Ba$_{5}$Sr$_{4}$Mg (101) (P4/mmm), 12.9 Å film
functional: DFT-PBEsol
work function: 2.43 eV

La$_{2}$Au$_{4}$Ag$_{3}$ (Fmmm)
functional: DFT-HSE06
DOS near E$_{F}$ (about ±0.2 eV): 0.437 states/eV per atom

Sr$_{3}$Au$_{3}$Al$_{2}$ (P2$_{1}$/m), silver atom occupying a gold lattice site (8-fold site), 1 in 12
functional: r2SCAN+SOC
remark: doubtful: it includes the strain energy of another functional's geometry
energy of substitution: 1.18 eV

yttrium indium oxide (P6$_{3}$cm), hafnium atom occupying an yttrium lattice site (site 2 of 2), 1 in 6
functional: DFT-PBEsol
energy of substitution: 0.78 eV

Sr$_{4}$MoWO$_{8}$ (Cmmm)
functional: TM
remark: doubtful: the cell and its end members may not have kept one structure
ΔH$_{mix}$ relative to Sr$_{2}$MoO$_{4}$ (I4/mmm) and Sr$_{2}$WO$_{4}$ (I4/mmm): -18.92 meV/atom

TiV$_{2}$Mn (100) (Immm), 7.3 Å film
functional: BEEF-vdW
DOS near E$_{F}$ (about ±0.2 eV): 0.971 states/eV per atom
spin polarization P close to the Fermi level: 12.35 %
maximum local spin moment: 3.169 μB

lithium oxide (Pnma), silicon atom occupying a lithium lattice site (4-fold site), 1 in 32
functional: DFT-HSE06
energy of substitution: 3.99 eV

LiOsF6 (R-3), (10-10) surface, 4.6 Å film
functional: HISS
magnetic moment per atom: 0.38 μB/atom